Simulation summary

formula	symmetry	functional	formation energy referenced to the Cmc21 phases of Ge2N2O and Si2N2O [meV atom⁻¹]
GeN2OSi	Cc, no. 9	MACE-MPA-0+D3(BJ) (machine-learned potential)	2.239